{"compound": "tetragonal diplatinum silicide", "experiment": "formation enthalpy = -213 kJ/mol (298 K)", "method": "the learned potential PET-MAD (at r2SCAN's structures)", "formation energy predicted by a machine-learning potential [eV per atom]": -0.755, "energy above the convex hull of other compositions from a machine-learning potential [meV/atom]": -122, "machine-learned force field (MLFF) pressure in the DFT-optimised unit cell [GPa]": 0.4}